Q: What does HSE06 give for a v_P center in GaP (net spin 1 μB at charge -2 and 0 μB at charge -3) (remark: one charge is never the lowest (negative U); the same atoms are lower as another defect; such values missed their lab check)?
A: The energy released on relaxing charge state -2 from the equilibrium geometry of charge state -3 to its own is 0.44 eV, the S (q = -2, from the q = -3 geometry) is 44, the effective phonon energy at charge -2, -2/-3 configuration coordinate is 10 meV, the energy released on relaxing charge state -3 from the equilibrium geometry of charge state -2 to its own is 0.45 eV, the S (q = -3, from the q = -2 geometry) is 30 and the effective phonon energy at charge -3, -2/-3 configuration coordinate is 15 meV.

Task: estimate the r²SCAN result for the Sn_Si-S_O associate in α-quartz SiO2 (net spin 0 μB at charge +2 and 1 μB at charge +1, in a metastable form at charge +2) (remark: it has rearranged away from the named sites; one charge is never the lowest (negative U); one charge would lose its carrier to a band; such values missed their lab check).
Answer: energy released on relaxing charge state +1 from the equilibrium geometry of charge state +2 to its own 3.30 eV

Q: What does HISS give for a Co_In center in bixbyite In2O3 [Ia-3] (on the In site with 6 O neighbours at a mean 2.18 Å, net spin 3 μB at charge +1 and 4 μB at charge 0, in a metastable form at charge +1) (remark: such values missed their lab check)?
A: The energy released on relaxing charge state +1 from the equilibrium geometry of charge state 0 to its own is 0.75 eV, the S (q = +1, from the q = 0 geometry) is 20, the effective phonon energy at charge +1, +1/0 configuration coordinate is 31 meV, the energy released on relaxing charge state 0 from the equilibrium geometry of charge state +1 to its own is 1.19 eV, the S (q = 0, from the q = +1 geometry) is 35 and the effective phonon energy at charge 0, +1/0 configuration coordinate is 31 meV.

Task: estimate the DD-r2SCAN result for Au on Si's site in 3C-SiC [F-43m] (net spin 2 μB at charge +1 and 3 μB at charge 0) (remark: such values missed their lab check).
Answer: energy released on relaxing charge state +1 from the equilibrium geometry of charge state 0 to its own 0.22 eV, S (q = +1, from the q = 0 geometry) 2.9, effective phonon energy at charge +1, +1/0 configuration coordinate 60 meV, energy released on relaxing charge state 0 from the equilibrium geometry of charge state +1 to its own 0.23 eV, S (q = 0, from the q = +1 geometry) 3.0 and effective phonon energy at charge 0, +1/0 configuration coordinate 64 meV

Task: estimate the HSE06 result for a N_O center in rutile GeO2 [P42/mnm] (net spin 1 μB at charge +4 and 0 μB at charge +3, in a metastable form at charge +3) (remark: it has rearranged away from the named sites; the same atoms are lower as another defect; one charge is never the lowest (negative U); such values missed their lab check).
Answer: energy released on relaxing charge state +4 from the equilibrium geometry of charge state +3 to its own 1.52 eV, S (q = +4, from the q = +3 geometry) 33, effective phonon energy at charge +4, +4/+3 configuration coordinate 41 meV, energy released on relaxing charge state +3 from the equilibrium geometry of charge state +4 to its own 1.79 eV, S (q = +3, from the q = +4 geometry) 33 and effective phonon energy at charge +3, +4/+3 configuration coordinate 49 meV

Task: estimate the DD-r2SCAN result for La on Hf's site in HfO2 [Pca21] (net spin 3 μB at charge +2 and 2 μB at charge +1) (remark: the same atoms are lower as another defect; the spin is unsure; from an extrapolated curve; such values missed their lab check).
Answer: energy released on relaxing charge state +2 from the equilibrium geometry of charge state +1 to its own 1.15 eV and S (q = +2, from the q = +1 geometry) 34

Task: estimate the HSE06 result for a Sn_Hf center in hafnon (HfSiO4) (net spin 0 μB at charge 0 and 1 μB at charge -1) (remark: one charge is never the lowest (negative U); such values missed their lab check).
Answer: energy released on relaxing charge state 0 from the equilibrium geometry of charge state -1 to its own 1.40 eV, S (q = 0, from the q = -1 geometry) 25, effective phonon energy at charge 0, 0/-1 configuration coordinate 50 meV, energy released on relaxing charge state -1 from the equilibrium geometry of charge state 0 to its own 1.42 eV, S (q = -1, from the q = 0 geometry) 27 and effective phonon energy at charge -1, 0/-1 configuration coordinate 47 meV

Q: What does DD-r2SCAN give for Mg on Al's site next to interstitial H in wurtzite AlN [P63mc] (net spin 1 μB at charge -1 and 0 μB at charge -2) (remark: one charge is never the lowest (negative U); the pair isn't bound at some charges; such values missed their lab check)?
A: The energy released on relaxing charge state -1 from the equilibrium geometry of charge state -2 to its own is 1.31 eV, the S (q = -1, from the q = -2 geometry) is 19, the effective phonon energy at charge -1, -1/-2 configuration coordinate is 64 meV, the energy released on relaxing charge state -2 from the equilibrium geometry of charge state -1 to its own is 1.64 eV, the S (q = -2, from the q = -1 geometry) is 21 and the effective phonon energy at charge -2, -1/-2 configuration coordinate is 76 meV.

Q: What does r²SCAN give for the v_Ga-Ca_Ga associate in β-Ga2O3 [C2/m] (on the Ga site with 4 O neighbours at a mean 1.84 Å and the Ga site with 4 O neighbours at a mean 1.84 Å, net spin 3 μB at charge +3 and 4 μB at charge +2) (remark: it has rearranged away from the named sites; the same atoms are lower as another defect; the spin is unsure; one charge is never the lowest (negative U); one charge would lose its carrier to a band; from an extrapolated curve; such values missed their lab check)?
A: The energy released on relaxing charge state +3 from the equilibrium geometry of charge state +2 to its own is 3.79 eV and the energy released on relaxing charge state +2 from the equilibrium geometry of charge state +3 to its own is 3.71 eV.

Task: estimate the DD-r2SCAN result for the H_i-N_O associate in ZnO (net spin 1 μB at charge +1 and 0 μB at charge 0, in a metastable form at charge 0) (remark: such values missed their lab check).
Answer: energy released on relaxing charge state +1 from the equilibrium geometry of charge state 0 to its own 0.76 eV and energy released on relaxing charge state 0 from the equilibrium geometry of charge state +1 to its own 1.21 eV

Task: estimate the HSE06 result for the S_Ge-Ga_Ge associate in Ge (net spin 1 μB at charge 0 and 0 μB at charge -1) (remark: it has rearranged away from the named sites; such values missed their lab check).
Answer: energy released on relaxing charge state 0 from the equilibrium geometry of charge state -1 to its own 0.62 eV and energy released on relaxing charge state -1 from the equilibrium geometry of charge state 0 to its own 0.23 eV

Q: What does HSE06 give for Ge on Si's site next to Hf on Si's site in beta-Si3N4 [P63/m] (net spin 1 μB at charge -1 and 0 μB at charge -2, in a metastable form at charge -2) (remark: one charge is never the lowest (negative U); such values missed their lab check)?
A: The energy released on relaxing charge state -1 from the equilibrium geometry of charge state -2 to its own is 1.60 eV, the S (q = -1, from the q = -2 geometry) is 32, the effective phonon energy at charge -1, -1/-2 configuration coordinate is 46 meV, the energy released on relaxing charge state -2 from the equilibrium geometry of charge state -1 to its own is 1.19 eV, the S (q = -2, from the q = -1 geometry) is 21 and the effective phonon energy at charge -2, -1/-2 configuration coordinate is 50 meV.

Task: estimate the HISS result for the Cr_i-Al_Si associate in Si (net spin 4 μB at charge +1 and 5 μB at charge 0) (remark: such values missed their lab check).
Answer: energy released on relaxing charge state +1 from the equilibrium geometry of charge state 0 to its own 0.07 eV, S (q = +1, from the q = 0 geometry) 3.1, effective phonon energy at charge +1, +1/0 configuration coordinate 23 meV, energy released on relaxing charge state 0 from the equilibrium geometry of charge state +1 to its own 0.08 eV, S (q = 0, from the q = +1 geometry) 3.3 and effective phonon energy at charge 0, +1/0 configuration coordinate 24 meV

Task: estimate the HISS result for Ti-site vanadium in tetragonal TiSrO3 (net spin 0 μB at charge +1 and 1 μB at charge 0) (remark: depends on the cell's size; may include a distortion of the host itself; such values missed their lab check).
Answer: energy released on relaxing charge state +1 from the equilibrium geometry of charge state 0 to its own 1.27 eV, S (q = +1, from the q = 0 geometry) 24, effective phonon energy at charge +1, +1/0 configuration coordinate 46 meV, energy released on relaxing charge state 0 from the equilibrium geometry of charge state +1 to its own 1.33 eV, S (q = 0, from the q = +1 geometry) 30 and effective phonon energy at charge 0, +1/0 configuration coordinate 39 meV

Task: estimate the r²SCAN result for a N_O center in anatase (TiO2) (net spin 0 μB at charge +7 and 1 μB at charge +6) (remark: it has rearranged away from the named sites; the same atoms are lower as another defect; one charge is never the lowest (negative U); an unsure charge correction; from an extrapolated curve; such values missed their lab check).
Answer: energy released on relaxing charge state +6 from the equilibrium geometry of charge state +7 to its own 1.86 eV and S (q = +6, from the q = +7 geometry) 32

Task: estimate the r²SCAN result for a Se_Zn center in ZnSe (net spin 0 μB at charge 0 and 1 μB at charge -1) (remark: a lower electronic state was found; from an extrapolated curve; such values missed their lab check).
Answer: energy released on relaxing charge state -1 from the equilibrium geometry of charge state 0 to its own 0.97 eV